Computed values

Task: estimate the WC result for Nb2Co3Cu (space group R-3m) (+2% biaxial strain in the (10-10) plane, other dimensions held).
Answer: density of states within about 0.2 eV of the Fermi energy 1.454 states/eV per atom

Q: What does GGA-PBEsol give for PtAg (space group Fd3̄m, cubic) (remark: doubtful)?
A: The density of states within about 0.2 eV of the Fermi energy is 0.488 states/eV per atom.